Simulation summary

| Crystal | Symmetry | Case | Functional | Remark | A_iso(¹¹⁵In) [MHz] | b(¹¹⁵In) (A∥ = a + 2b) [MHz] |
|---|---|---|---|---|---|---|
| bixbyite In₂O₃ | Ia3̄ | F–Mo complex (Fᵢ–Mo_{In}), charge 0, spin 1, on the In site with 6 O at a mean 2.19 Å, about C1 symmetry, nucleus: In with 6 O at 2.13 to 2.23 Å, 3.4 Å from the atom with the most spin | PBEsol on HSE06 geometries | the isotropic part lacks core polarization | 121 | 1.47 |
| zinc-blende InP | F-43m | In on P's site, charge -1, spin 1/2, about Cs symmetry, nucleus: In with 3 P at 2.56 to 2.61 Å and 1 In at 2.65 Å, 2.65 Å from the atom with the most spin, mean of 2 alike | r2SCAN on HSE06 geometries | the isotropic part lacks core polarization; in a test radical the isotropic part was over 25% off the all-electron value | 148 | 19.1 |
| wurtzite GaN | - | vacancy–In complex (VGa–InGa), charge -2, spin 1/2, about Cs symmetry, nucleus: In with 4 N at 2.07 to 2.17 Å, part of the defect, 2.07 Å from the atom with the most spin | DD-PBE0 on HSE06 geometries | the isotropic part lacks core polarization | -152 | -2.73 |
| rutile SnO₂ | P4₂/mnm | In–Ga complex (InSn–GaSn), charge -1, spin 1/2, about Cs symmetry, nucleus: In with 6 O at 2.11 to 2.28 Å, part of the defect, 2.28 Å from the atom with the most spin | hybrid DFT (HSE06) | the isotropic part lacks core polarization | -54.5 | -2.04 |